{"formula": "ZnPbS2", "sg": "R-3m, #166", "xc": "PBEsol", "remark": "without LO-TO splitting", "ω_max(Γ) [1/cm]": 267}
{"formula": "ordered AgGa0.5Al0.5S2", "sg": "Ama2, #40", "xc": "PBE", "ΔEf [eV per atom]": -0.55}
{"formula": "Ga3P2N", "case": "sheet", "xc": "PBE", "CBM effective mass [m_0]": 0.12}
{"formula": "tungsten ditelluride (WTe2)", "case": "2D sheet, in-plane uniaxial ε = +1%, ⊥ shortest lattice translation", "xc": "PBEsol", "electron work function [eV]": 4.40}